Computed values

Within HISS, a neutral indium-site vacancy (site 2 of 4) in In4AlP2As3 [P1, triclinic] (30-site supercell) (remark: doubtful: the moment doesn't fit the electron count, so bands are partly filled on this k-mesh) is found to have a theoretical largest spacing between adjacent energy levels near the Fermi level of 0.387 eV, a theoretical electronic gap between occupied and empty levels of 0.000 eV, a M_tot per cell of 2 Bohr magnetons and a largest atomic spin magnetic moment of 0.465 Bohr magnetons.
Within LDA, Hf3UN4 [Pm-3m] is found to have a B_0 of 292 GPa.